DFT results

the reaction Mo((CH3)3CN)2(N(CH3)2)2* → Mo(CH3C(CH2)(CH3)N)((CH3)3CN)(N(CH3)2)2* + H* on Mo(321) precovered with 1.8 (CH3)3CN per nm² (1.67 nm² cell) was studied in harmonic transition-state theory on rev-vdW-DF2 (remark: this method missed its lab check on clean surfaces' barriers; it may split as it lands; may be too fast, as any rise to the separated fragments isn't counted), where its log10 of the rate constant of the forward reaction in s⁻¹ at 200 °C equals 8.8, its log10 of the rate constant of the forward reaction in s⁻¹ at 300 °C equals 9.4 and its log10 of the rate constant of the forward reaction in s⁻¹ at 400 °C equals 9.7.
the reaction Rh(CH2CHCH2)(CO)* → Rh(CH2CHCH2)* + CO* on Rh(100) was studied in harmonic transition-state theory on optB88-vdW//rev-vdW-DF2 (remark: the same calculation in rev-vdW-DF2 missed its lab check on barriers), where its log10 of the rate constant of the forward reaction in s⁻¹ at 200 °C equals 10.0, its log10 of the rate constant of the forward reaction in s⁻¹ at 300 °C equals 10.4, its log10 of the rate constant of the forward reaction in s⁻¹ at 400 °C equals 10.7 and its 300 °C reverse rate constant per site at unit coverages, log10(k/s⁻¹) equals 9.9.
Within harmonic transition-state theory on RPBE//rev-vdW-DF2, the reaction COH* → CO* + H* on Ir(100) is found to have a log10 of the rate constant of the forward reaction in s⁻¹ at 200 °C of 4.4, a log10 of the rate constant of the forward reaction in s⁻¹ at 300 °C of 5.8, a log10 of the rate constant of the forward reaction in s⁻¹ at 400 °C of 6.8 and a 300 °C reverse rate constant per site at unit coverages, log10(k/s⁻¹) of -4.2.
Within harmonic transition-state theory on RPBE//rev-vdW-DF2, the reaction (CH3)2NNH2* → CH3N(CH2)NH2* + H* on Ru(0001) precovered with 1.3 dmbd per nm² (1.59 nm² cell, dmbd: 2,3-dimethylbutadiene) (remark: may be too fast, as any rise to the separated fragments isn't counted) is found to have a log10 of the rate constant of the forward reaction in s⁻¹ at 200 °C of 5.6, a log10 of the rate constant of the forward reaction in s⁻¹ at 300 °C of 6.9 and a log10 of the rate constant of the forward reaction in s⁻¹ at 400 °C of 7.7.
the reaction Ti(CH3)2Cp2* → Ti(CH3)Cp2* + CH3* on Si-terminated C54-TiSi2(111) precovered with 3.9 N(CH3)2 per nm² (1.82 nm² cell) was studied in harmonic transition-state theory on rev-vdW-DF2 (remark: this method missed its lab check on clean surfaces' barriers; the search may have missed a lower arrangement of the layer; may be too fast, as any rise to the separated fragments isn't counted), where its log10 of the rate constant of the forward reaction in s⁻¹ at 200 °C equals 2.7, its log10 of the rate constant of the forward reaction in s⁻¹ at 300 °C equals 4.3, its log10 of the rate constant of the forward reaction in s⁻¹ at 400 °C equals 5.5 and its log10 of the reactive sticking probability at 300 °C, assuming no blocking by the layer equals -8.7.
the elementary step CoH(PF3)2* → Co(PF3)2* + H* at the Co/Si-terminated (110) surface of CoSi2 was studied in harmonic transition-state theory on RPBE//rev-vdW-DF2, where its log10 of the rate constant of the forward reaction in s⁻¹ at 200 °C equals 9.8, its log10 of the rate constant of the forward reaction in s⁻¹ at 300 °C equals 10.4, its log10 of the rate constant of the forward reaction in s⁻¹ at 400 °C equals 10.9 and its 300 °C reverse rate constant per site at unit coverages, log10(k/s⁻¹) equals 11.3.
the reaction Mo(CO)6* → Mo(CO)5* + CO* on Si-terminated tetragonal MoSi2(112) precovered with 6.1 Cl per nm² (1.65 nm² cell) was studied in harmonic transition-state theory on optB88-vdW//rev-vdW-DF2 (remark: the same calculation in rev-vdW-DF2 missed its lab check on clean surfaces' barriers; the surface itself rearranges; the search may have missed a lower arrangement of the layer; may include a further rebuilding of the surface; may be too fast, as any rise to the separated fragments isn't counted), where its log10 of the rate constant of the forward reaction in s⁻¹ at 200 °C equals -2.9, its log10 of the rate constant of the forward reaction in s⁻¹ at 300 °C equals 0.0, its log10 of the rate constant of the forward reaction in s⁻¹ at 400 °C equals 2.0 and its log10 of the reactive sticking probability at 300 °C, assuming no blocking by the layer equals -10.9.
Within harmonic transition-state theory on r²SCAN+rVV10//rev-vdW-DF2, the reaction Cu(P(CH3)3)(Cp)* → Cu(cyclo[CCHCHCHCH])(P(CH3)3)* + H* on Al-terminated θ-CuAl2(001) precovered with 6.0 C2H5 per nm² (1.83 nm² cell) (remark: the same calculation in rev-vdW-DF2 missed its lab check on clean surfaces' barriers; the surface itself rearranges; it may split as it lands; the barrier may be too high, as the path starts above the reactants' lowest state; the layer rearranges into a higher form than its reference, and a lower one may exist; the search may have missed a lower arrangement of the layer; may be too fast, as any rise to the separated fragments isn't counted) is found to have a log10 of the rate constant of the forward reaction in s⁻¹ at 200 °C of -15.0, a log10 of the rate constant of the forward reaction in s⁻¹ at 300 °C of -10.3 and a log10 of the rate constant of the forward reaction in s⁻¹ at 400 °C of -7.0.
Within harmonic transition-state theory on rev-vdW-DF2, the reaction Ni(iPr-amd)2* → Ni(CH3CH(CH2)NC(CH3)NCH(CH3)CH3)(iPr-amd)* + H* on Ni/Si-terminated NiSi(010) (axes b < a < c) (iPr-amd: N,N'-diisopropylacetamidinate) (remark: this method missed its lab check on barriers; the surface itself rearranges) is found to have a log10 of the rate constant of the forward reaction in s⁻¹ at 200 °C of 1.6, a log10 of the rate constant of the forward reaction in s⁻¹ at 300 °C of 3.5, a log10 of the rate constant of the forward reaction in s⁻¹ at 400 °C of 4.8, a 300 °C reverse rate constant per site at unit coverages, log10(k/s⁻¹) of -9.8 and a log10 of the probability of reaction per surface impingement from the gas at 300 °C of 0.0.
the elementary step CH3CC* → CH2CC* + H* at the Si/Ti-terminated (0001) surface of Ti5Si3 was studied in harmonic transition-state theory on RPBE//rev-vdW-DF2 (remark: the program warned about an electronic state), where its log10 of the rate constant of the forward reaction in s⁻¹ at 200 °C equals -3.2, its log10 of the rate constant of the forward reaction in s⁻¹ at 300 °C equals -0.5, its log10 of the rate constant of the forward reaction in s⁻¹ at 400 °C equals 1.5 and its 300 °C reverse rate constant per site at unit coverages, log10(k/s⁻¹) equals -0.5.
the reaction HfCpCl3* + H* → HfCpCl2* + HCl* on Hf/N-terminated HfN(100) was studied in harmonic transition-state theory on r²SCAN+rVV10//rev-vdW-DF2 (remark: the same calculation in rev-vdW-DF2 missed its lab check on barriers; freeing the products takes more than this barrier; only an estimate, as no saddle converged; a reactant or product has no intact minimum), where its log10 of the forward rate coefficient in s⁻¹ per surface site at 200 °C, for unit coverages of the reactants equals -18.5, its log10 of the forward rate coefficient in s⁻¹ per surface site at 300 °C, for unit coverages of the reactants equals -12.9 and its log10 of the forward rate coefficient in s⁻¹ per surface site at 400 °C, for unit coverages of the reactants equals -9.0.
Within harmonic transition-state theory on optB88-vdW//rev-vdW-DF2, SiH2I2(ad) → SiH2I(ad) + I(ad) on Co/Si-terminated CoSi(100) precovered with 8.5 × 10¹⁴ Cl atoms/cm² (1.17 nm² cell) (remark: the same calculation in rev-vdW-DF2 missed its lab check on clean surfaces' barriers; the surface itself rearranges; it may split as it lands; the saddle has no imaginary mode on a rigid slab; the layer rearranges into a higher form than its reference, and a lower one may exist; the barrier may be too low, as DFT didn't follow the whole path) is found to have a log10 of the rate constant of the forward reaction in s⁻¹ at 200 °C of -17.2, a log10 of the rate constant of the forward reaction in s⁻¹ at 300 °C of -12.3 and a log10 of the rate constant of the forward reaction in s⁻¹ at 400 °C of -8.8.